Q: What does HSE06 hybrid DFT give for Al-site Si ($\mathrm{Si_{Al}}$) in H$_{6}$AlO$_{4}$I (space group No. 15) (1 of 4 replaced)?
A: The theoretical widest band gap in the vicinity of the Fermi level is 4.889 eV and the theoretical gap between the highest occupied and lowest unoccupied levels is 0.000 eV.

Q: What does DFT-LDA give for Hf$_{2}$C (10$\bar{1}$1) (space group No. 166) (11.1 Å thick)?
A: The work function Φ is 3.55 eV.

Q: What does SevenNet-0 (machine-learned potential) give for Zr$_{2}$TiNb$_{2}$N$_{5}$ (space group No. 107)?
A: The shear modulus (VRH average) is 95.99 GPa, the VRH-averaged elastic modulus E is 260.0 GPa, the elastic constant C$_{11}$ is 404.5 GPa, the elastic constant C$_{12}$ is 262.0 GPa, the elastic constant C$_{13}$ is 219.8 GPa and the elastic constant C$_{33}$ is 463.5 GPa.

Q: What does r2SCAN meta-GGA give for a neutral missing Ca atom ($\mathrm{V_{Ca}}$) in Ca$_{2}$ZnGa$_{7}$ (space group No. 115) (30 atoms/cell)?
A: The average DOS within approximately ±0.4 eV of the Fermi level is 0.261 states/eV per atom.

Q: What does r²SCAN+D3(BJ) give for a 2D sheet of Mo$_{2}$S$_{3}$Se (space group No. 26) (3 monolayers) (remark: doubtful)?
A: The EA is 5.22 eV.

Q: What does HSE06 hybrid DFT give for MnNi$_{3}$Ga (110) (space group No. 15) (7.8 Å thick)?
A: The total magnetic moment per atom is 1.16 μB per atom.

Task: estimate the DFT (PBEsol) result for TiTa$_{2}$Mo$_{6}$ (10$\bar{1}$0) (space group No. 162) (13.3 Å thick).
Answer: work function Φ 4.64 eV

Task: estimate the rVV10 result for La$_{2}$PbI$_{2}$ (space group No. 166).
Answer: lowest optical phonon frequency at Γ (imaginary shown as negative) 53.04 1/cm

Q: What does DFT (PBEsol) give for Sr$_{2}$Pd (space group No. 140)?
A: The formation energy per atom is -0.38 eV per atom.

Task: estimate the DFT (PBEsol) result for Y$_{3}$Fe$_{7}$Co$_{2}$ (space group No. 12).
Answer: lattice parameter a 8.577 angstrom, b-axis lattice constant 4.953 angstrom and c-axis lattice parameter 8.563 angstrom

Q: What does HSEsol give for Co-site Re ($\mathrm{Re_{Co}}$) in Co$_{3}$Si (space group No. 194) (1 of 18 replaced)?
A: The average DOS within approximately ±0.4 eV of the Fermi level is 0.489 states/eV per atom.

Q: What does HSE06 hybrid DFT give for O-site Ge ($\mathrm{Ge_{O}}$) in ilmenite-type ZnTiO$_{3}$ (1 of 24 replaced) (remark: doubtful: the cells may differ in a second way, such as a distortion that only some of them made, so their differences needn't come from the stated change)?
A: The theoretical widest band gap in the vicinity of the Fermi level is 2.362 eV and the theoretical gap between the highest occupied and lowest unoccupied levels is 1.648 eV.
In the lab, undoped ZnTiO3 (R-3) shows a band gap of 3.06 eV.

Q: What does DFT (PBEsol) give for D03 WTa$_{3}$ (space group No. 225) (remark: doubtful: two programs disagree under PBEsol)?
A: The 589 nm refractive index is 2.590, the extinction coefficient k at 589 nm is 2.529, the 193 nm refractive index is 1.062 and the extinction coefficient k at 193 nm is 3.248.

Q: What does r2SCAN meta-GGA give for a neutral missing Ni atom ($\mathrm{V_{Ni}}$) in TaNiGe (space group No. 189) (27-atom supercell, elemental reference states)?
A: The defect formation energy is 1.22 eV.

Task: estimate the HSE06 hybrid DFT result for a neutral Hf-on-Zr antisite defect ($\mathrm{Hf_{Zr}}$) in Hf$_{3}$Zr$_{3}$GaBi$_{2}$ (space group No. 189) (27 atoms/cell).
Answer: average DOS within approximately ±0.4 eV of the Fermi level 0.298 states/eV per atom

Task: estimate the DFT (PBEsol) result for Al-site Sn ($\mathrm{Sn_{Al}}$) in Heusler VNi$_{2}$Al (1 of 8 replaced).
Answer: average DOS within approximately ±0.4 eV of the Fermi level 1.042 states/eV per atom